monoclinic NaOH (space group P21/m), F substituting for O, under +0.75% of biaxial strain in the (010) plane, 25% F / DFT (r2SCAN) / calculated largest Eg near the Fermi energy: 2.085 eV / calculated HOMO-LUMO gap: 1.729 eV
LiAg3Br4 (space group C2/m) / PET-MAD-S 1.6 (machine-learned potential) / Voigt–Reuss–Hill shear modulus: 11.90 GPa / Hill Young's modulus EH: 32.45 GPa
Li5AlO4 (space group Pmmn), (010) surface, 12.8 Å film / DFT-PBEsol / surface formation energy: 1.03 J m⁻²
Pt₂Ge₃ (100) surface (space group No. 62), 8.2 Å film / DFT-PBE (remark: doubtful: it includes the strain energy of another functional's geometry) / surface formation energy: 1.53 J m⁻²